crystal; space group; system; functional; remark; result
HfZrO4; Pban; -1% biaxial strain in the (100) plane; PET-OMAD-S (machine-learned potential); -; "strain energy 2.773 meV/atom; mean in-plane stress σ_∥ (positive = tensile) -4.161 GPa"
Al2AsN; P4/mmm; -1.5% uniaxial strain along [100]; PET-MAD-S 1.6 (machine-learned potential); -; "strain energy 2.579 meV/atom; σ (uniaxial, tension positive) -4.035 GPa"
SnGeSi4N8; Pm, no. 6; (001) in-plane biaxial strain of +3%; GGA-PBE; doubtful; strain energy 20.90 meV/atom
Si5GeN8; Pm, no. 6; -1.5% uniaxial strain parallel to [100]; PET-MAD-S 1.6 (machine-learned potential); -; "strain energy 2.146 meV/atom; σ (uniaxial, tension positive) -4.203 GPa"
Hf3ZrO8; I-42m; -1.5% biaxial strain in the (100) plane; PET-MAD-S 1.6 (machine-learned potential); -; "strain energy 6.971 meV/atom; mean in-plane stress σ_∥ (positive = tensile) -6.936 GPa"
double perovskite ReSr2LiO6; Fm-3m, no. 225; uniaxial ε_[111] = +3%, ε_⊥ = 0; GGA-PBEsol; -; "strain energy 6.068 meV/atom; σ (uniaxial, tension positive) 5.253 GPa"
Al4Fe2Be5; C2/m, no. 12; (001) in-plane biaxial strain of +2.4%; PET-OMat-S (machine-learned potential); -; "strain energy 11.72 meV/atom; mean in-plane stress σ_∥ (positive = tensile) 6.650 GPa"
γ-TeO2; -; (100)-plane biaxial strain: +2%, cell clamped out of plane; SevenNet-l3i5 (machine-learned potential); -; "strain energy 1.823 meV/atom; mean in-plane stress σ_∥ (positive = tensile) 0.810 GPa"
AlIn4N5; C2/m, no. 12; (001) in-plane biaxial strain of -2%; MACE-MPA-0+D3(BJ) (machine-learned potential); -; "strain energy 11.55 meV/atom; mean in-plane stress σ_∥ (positive = tensile) -8.082 GPa"
orthorhombic perovskite TiBaO3; -; (100) in-plane biaxial strain of -2.4%; GGA-PBE; -; "strain energy 6.996 meV/atom; mean in-plane stress σ_∥ (positive = tensile) -3.683 GPa"
AlTi6SiC4; P-6m2, no. 187; (0001) in-plane biaxial strain of +3%; PET-OMat-S (machine-learned potential); -; "strain energy 24.46 meV/atom; mean in-plane stress σ_∥ (positive = tensile) 10.05 GPa"
HfGeO4; Cmmm, no. 65; (010) in-plane biaxial strain of -0.8%; MACE-MPA-0 (machine-learned potential); -; "strain energy 2.627 meV/atom; mean in-plane stress σ_∥ (positive = tensile) -4.784 GPa"
Zn5S3Se2; R3m, no. 160; uniaxial ε_[1-100] = +2%, ε_⊥ = 0; PET-MAD-S 1.6 (machine-learned potential); -; "strain energy 2.868 meV/atom; σ (uniaxial, tension positive) 2.205 GPa"
4H-SiC; -; shear strain of +2.4% between the [11-20] and [1-100] directions; GGA-PBE; -; "strain energy 3.673 meV/atom; shearing stress (τ) 4.684 GPa"
4H-Ge; P63/mmc; -2.4% biaxial strain in the (0001) plane; Tersoff (force field); -; "strain energy 15.67 meV/atom; mean in-plane stress σ_∥ (positive = tensile) -4.793 GPa"
TiHfO4; C2, no. 5; (001) in-plane biaxial strain of -2%; GGA-PBEsol; -; "strain energy 7.170 meV/atom; mean in-plane stress σ_∥ (positive = tensile) -4.626 GPa"
Al3InP4; P3m1, no. 156; (11-20) in-plane biaxial strain of +1%; GFN1-xTB (tight binding); -; "strain energy 1.833 meV/atom; mean in-plane stress σ_∥ (positive = tensile) 1.300 GPa"
CuSe; Cmcm; -0.8% biaxial strain in the (001) plane; PET-OMAD-S (machine-learned potential); -; "strain energy 1.513 meV/atom; mean in-plane stress σ_∥ (positive = tensile) -1.627 GPa"
HgCd2S2Se; P3m1, no. 156; (0001)-plane biaxial strain: +1.6%, cell clamped out of plane; r²SCAN; -; "strain energy 4.827 meV/atom; mean in-plane stress σ_∥ (positive = tensile) 1.937 GPa"
low cristobalite (SiO2); -; -2% uniaxial strain parallel to [001]; GGA-PBEsol; -; "strain energy 1.230 meV/atom; σ (uniaxial, tension positive) -0.794 GPa"
V3O4; Fd-3m; +2.4% biaxial strain in the (001) plane; MACE-MPA-0 (machine-learned potential); -; "strain energy 6.085 meV/atom; mean in-plane stress σ_∥ (positive = tensile) 3.380 GPa"
Sn2SeTe; R-3m; +1.5% uniaxial strain along [1-100]; GGA-PBE; -; "strain energy 1.117 meV/atom; σ (uniaxial, tension positive) 0.796 GPa"
Li6MgCl8; Fm-3m; -2.25% biaxial strain in the (110) plane, other dimensions held; PET-OMAD-S (machine-learned potential); -; "strain energy 4.198 meV/atom; mean in-plane stress σ_∥ (positive = tensile) -1.832 GPa"
Zn2GeSiN4; P21, no. 4; (100)-plane biaxial strain: +4.5%, cell clamped out of plane; GGA-PBE; -; "strain energy 54.13 meV/atom; mean in-plane stress σ_∥ (positive = tensile) 15.78 GPa"
Al7SrBaGe; P4mm, no. 99; (001)-plane biaxial strain: +3%, cell clamped out of plane; PET-OMat-S (machine-learned potential); -; "strain energy 13.14 meV/atom; mean in-plane stress σ_∥ (positive = tensile) 2.804 GPa"
GaInSc2O6; R3, no. 146; (0001) in-plane biaxial strain of -3.6%; GGA-PBEsol; doubtful; strain energy 34.58 meV/atom
Ti2SrBaO6; R3m, no. 160; (0001) in-plane biaxial strain of +1%; PET-OMat-S+D3(BJ) (machine-learned potential); -; "strain energy 2.531 meV/atom; mean in-plane stress σ_∥ (positive = tensile) 3.121 GPa"
Sn2PbBaO6; Amm2, no. 38; (100) in-plane biaxial strain of -1.5%; r²SCAN; -; "strain energy 6.842 meV/atom; mean in-plane stress σ_∥ (positive = tensile) -5.046 GPa"
SrHfO3; Pnma; +2.4% biaxial strain in the (001) plane; PET-OMat-S (machine-learned potential); -; "strain energy 13.64 meV/atom; mean in-plane stress σ_∥ (positive = tensile) 6.356 GPa"
GeSi2O6; C2; +3% uniaxial strain along [100]; rigid-ion Morse (force field); -; "strain energy 2.260 meV/atom; σ (uniaxial, tension positive) 1.849 GPa"
rock salt BaSe; -; (001)-plane biaxial strain: +1.5%, cell clamped out of plane; PBE+D3(BJ); -; "strain energy 4.947 meV/atom; mean in-plane stress σ_∥ (positive = tensile) 1.407 GPa"
NbP; I41md, no. 109; +1% uniaxial strain parallel to [001]; GGA-PBEsol; -; "strain energy 0.817 meV/atom; σ (uniaxial, tension positive) 1.812 GPa"